Calculated properties

AgCa$_{10}$O$_{26}$P$_6$ (No. 147) by DFT-r2SCAN => calculated density 3.48 g/cm^3, ΔE vs. competing phases 21 meV atom⁻¹, energy of cohesion 5.74 eV/atom